1. PbYb2AlF9 (space group P-1): r²SCAN local magnetic moment on Pb -0.04 μB
2. Mn<sub>4</sub>SbSe<sub>8</sub> (space group R-3m, No. 166): r²SCAN local magnetic moment on Sb 0.14 μB
3. CsCeIn<sub>2</sub>I<sub>6</sub> (space group R3, No. 146): r²SCAN+U local magnetic moment on Ce 1.03 μB
4. CeCm<sub>2</sub>O<sub>6</sub> (space group P-3m1, No. 164): r²SCAN local magnetic moment on Ce 0.05 μB, local magnetic moment on Cm 5.90 μB
5. CsKNbF6 (space group P-31c): r²SCAN local magnetic moment on Nb 0.49 μB
6. Lu<sub>2</sub>CuGe<sub>4</sub>O<sub>12</sub> (space group P-1, No. 2): r²SCAN+U local magnetic moment on Cu 0.74 μB
7. CsNaNpCl6 (space group P-31c): r²SCAN+rVV10 local magnetic moment on Np 2.86 μB
8. V<sub>2</sub>WMn<sub>3</sub> (space group P4/mmm, No. 123): r²SCAN local magnetic moment on V -1.85 μB, local magnetic moment on W -0.59 μB
9. Ni6Pd2N (space group Fm-3m): r²SCAN local magnetic moment on Ni 0.66 μB, local magnetic moment on Pd 0.34 μB, local magnetic moment on N 0.05 μB
10. Hg2PuF8 (space group I-4): r²SCAN+U local magnetic moment on Pu 3.51 μB
11. Ni<sub>2</sub>Rh<sub>3</sub> (space group C2/m, No. 12): r²SCAN local magnetic moment on Ni 0.95 μB
12. Na<sub>2</sub>PaPuSe<sub>4</sub> (space group P2/m, No. 10): r²SCAN+rVV10 local magnetic moment on Pa 1.21 μB, local magnetic moment on Pu 5.05 μB
13. Cs3Cu2HgF9 (space group P-3m1): r²SCAN local magnetic moment on Cu 0.76 μB
14. Ca<sub>2</sub>Cu<sub>3</sub>O<sub>4</sub>Br<sub>2</sub> (space group I4/mmm, No. 139): r²SCAN+U local magnetic moment on O 0.08 μB
15. Ni<sub>8</sub>Cu (space group I4/mmm, No. 139): r²SCAN local magnetic moment on Cu 0.04 μB
16. AgMgMnCl<sub>6</sub> (space group P-31c, No. 163): r²SCAN+U local magnetic moment on Ag -0.19 μB, local magnetic moment on Mn 4.17 μB, local magnetic moment on Cl -0.04 μB
17. K3Mg2PuCl9 (space group P-3m1): r²SCAN+U local magnetic moment on Pu 5.46 μB
18. TlUV2O8 (space group P-3m1): r²SCAN+U local magnetic moment on U 0.89 μB
19. ScCo4Sb2 (space group P42/mnm): r²SCAN local magnetic moment on Co 1.65 μB
20. U<sub>2</sub>ZrS<sub>6</sub> (space group C2/m, No. 12): r²SCAN+rVV10 local magnetic moment on U 1.88 μB, local magnetic moment on Zr 0.04 μB
21. La<sub>5</sub>Zn<sub>2</sub>Ga (space group I4/mcm, No. 140): r²SCAN local magnetic moment on Ga -0.04 μB
22. Cs<sub>4</sub>NaCd<sub>3</sub>F<sub>12</sub> (space group Im-3m, No. 229): r²SCAN local magnetic moment on Cd 0.08 μB
23. CaLaSi (space group Pnma): r²SCAN local magnetic moment on Ca 0.08 μB, local magnetic moment on La 0.33 μB, local magnetic moment on Si -0.06 μB
24. AgCu2SnF8 (space group C2/m): r²SCAN+U local magnetic moment on Cu 0.42 μB
25. EuPa<sub>2</sub>O<sub>6</sub> (space group P-3m1, No. 164): r²SCAN local magnetic moment on Eu 6.45 μB, local magnetic moment on Pa 0.15 μB
26. Ca<sub>2</sub>Ni<sub>2</sub>In (space group Cmmm, No. 65): r²SCAN local magnetic moment on Ni 0.12 μB
27. Rb3PuCl6 (space group P21/c): r²SCAN+rVV10 local magnetic moment on Pu 4.70 μB
28. CrMn3Ir12 (space group P4/mmm): r²SCAN local magnetic moment on Cr 2.16 μB
29. CuNiF<sub>5</sub> (space group P-1, No. 2): r²SCAN+U local magnetic moment on Cu 0.71 μB, local magnetic moment on Ni 1.20 μB
30. C<sub>12</sub>H<sub>14</sub>Cl<sub>4</sub>CuF<sub>2</sub>N<sub>2</sub> (space group P2<sub>1</sub>/c, No. 14): r²SCAN+rVV10 local magnetic moment on Cu 0.58 μB
31. RbCuMnS<sub>3</sub> (space group P2<sub>1</sub>/m, No. 11): r²SCAN local magnetic moment on Cu -0.08 μB, local magnetic moment on Mn 3.26 μB
32. Bi<sub>2</sub>MgRhO<sub>6</sub> (space group P2<sub>1</sub>/c, No. 14): r²SCAN local magnetic moment on Rh 0.38 μB